Computed values

We ran GGA-PBEsol on Ti3MoRu4 [Pmmm] and found that its B_0 is 249 GPa. When Sc4AgZn [P4/mmm] is calculated with rMS-RPBEl (remark: doubtful: it includes the strain energy of another functional's geometry), the E_form is -0.21 eV/atom. When GaAl4N5 [I4/m] is calculated with GGA-PBEsol (remark: without LO-TO splitting), the highest phonon wavenumber at q = 0 (without LO–TO splitting) is 686 1/cm. We ran PBEsol on HSE06 bands with spin–orbit coupling on MgZrN2 [R-3m] and found that its directionally averaged electron mobility at 300 K is 277.7 cm² V⁻¹ s⁻¹, its μ_e in the basal plane at 300 K is 282.6 cm² V⁻¹ s⁻¹ and its c-axis electron mobility at 300 K is 267.8 cm² V⁻¹ s⁻¹. When Sc2Mn2RuSn [C2/m] is calculated with HISS, the net magnetization is 1.29 μB/atom. When Sr2Ru4Si3Ge [Amm2] (P = 2.5 GPa) is calculated with GGA-PBEsol, the min. optical phonon freq. at Γ (imag. as negative) is 118.5 1/cm. When Sc2AsTe [P6_3/mmc] ((0001) biaxial strain, ε = -2%) is calculated with r²SCAN, the density of electronic states g(E) within roughly 0.2 eV on either side of the Fermi level is 0.511 states/eV per atom, the E_strained − E_unstrained is 8.252 meV per atom and the average of the two in-plane principal stresses (tension taken as positive) is -2.998 GPa. We ran WC on RbNaLi2S2 [P4mm] and found that its hole effective mass m_h* harmonically averaged over directions is 1.083 m0.